Computed values

We ran r2SCAN meta-GGA on ordered Ba0.5Ca0.5Zn in P4/mmm and found that its field gradient Vzz (Ba) is -3.90 ×10²¹ V/m², its field gradient's asymmetry (Ba) is 0.00, its quadrupole coupling size (Ba) is 22.3 MHz, its highest NQR line (Ba) is 11.1 MHz, its field gradient Vzz (Ca) is 2.15 ×10²¹ V/m² and its field gradient's asymmetry (Ca) is 0.00.

When Ba2Rh5Ge4 in Fmmm is calculated with r2SCAN meta-GGA, the colour CIELAB (L*) is 74, the colour CIELAB (a*) is 2, the colour CIELAB (b*) is 7 and the colour CIELAB (C*) is 7.

We ran r²SCAN+U on Cu6 Fe1 O8 in Fm-3m and found that its permittivity at 633 nm (ε1) is 6.6 and its permittivity at 633 nm (ε2) is 3.0.

When Fe2 Se4 Tl2 U1 in C2/m is calculated with r2SCAN meta-GGA, the energy of formation is -0.74 eV per atom.